{"formula": "magnesium tin oxide (MgSnO3)", "sg": "Cmcm", "xc": "MS0", "volume per atom [Å³ per atom]": 10.8}
{"formula": "Sc-Ti-Ni compound Sc3TiNi2", "sg": "P4/mmm", "xc": "DFT-r2SCAN", "volume per atom [Å³ per atom]": 17.3}
{"formula": "Fe4Ti2SiGe", "sg": "P4/nmm", "case": "2/2 SL", "xc": "DFT-r2SCAN", "volume per atom [Å³ per atom]": 11.5}
{"formula": "ordered Ti3Te0.5S0.5", "sg": "Amm2", "case": "1/1 SL", "xc": "DFT-HSE06", "volume per atom [Å³ per atom]": 16.5}
{"formula": "BaPt2CuAgAu", "sg": "Pma2", "case": "2/2 SL", "xc": "DFT-HSE06", "volume per atom [Å³ per atom]": 20.1}
{"formula": "Pd-Au-Ni-Sn compound PdAuNiSn2", "sg": "P3m1", "xc": "DFT-r2SCAN", "volume per atom [Å³ per atom]": 18.4}
{"formula": "Rb2ZrI3Br3", "sg": "R-3m", "case": "2/2 SL", "xc": "DFT (LDA)", "volume per atom [Å³ per atom]": 33.9}
{"formula": "ZrTaSeTe3", "sg": "P3m1", "xc": "r²SCAN+D3(BJ)", "volume per atom [Å³ per atom]": 27.5}